crystal; space group; method; result
tetragonal intermetallic CaPd₂Ag; P4/mmm; r2SCAN; "shear modulus of elasticity 41.4 GPa; modulus of elasticity in tension 109 GPa; transverse contraction ratio 0.31; density 8.44 g/cm^3; bulk modulus (K) 97.0 GPa; A^U 0.53"
monoclinic Ba₂CoN₂ (barium cobalt nitride); C2/m; r2SCAN; "electron effective mass along a direction 18° from [101] 0.49 m_e; electron effective mass along a direction 12° from [101̄] 1.1 m_e; effective electron mass in the b direction 5.3 m_e"
trigonal Cs₃AgMg₂Br₉ (cesium silver magnesium bromide); P3̄m1; r2SCAN+rVV10; μ_Ag 0.27 μ_B
monoclinic RbKCo₂Se₄ (rubidium potassium cobalt selenide); C2; r2SCAN+rVV10; net magnetic moment μ 0.00 μB/atom
orthorhombic HNS₇; Pnma; r2SCAN+rVV10 shifted to the HSE06 gap; "RI (long-wavelength limit) 2.17; high-frequency dielectric constant 4.73; real refractive index (589 nm) 2.27; static electronic birefringence 0.377; Δn(589 nm) 0.438; Vd 17"
tetragonal intermetallic Zr₄PdGa; P4/mcc; r2SCAN; average volume per atom 20.3 Å^3/atom
LaRhIrGa2; P4/nmm; r2SCAN; "avg. Bader vol. (La) 20.8 Å^3; avg. Bader vol. (Rh) 19.9 Å^3; avg. Bader vol. (Ir) 25.5 Å^3; avg. Bader vol. (Ga) 14.1 Å^3"
Rb3U2PuTe6; C2/m; r2SCAN+rVV10; b-axis hole effective mass 26 m_e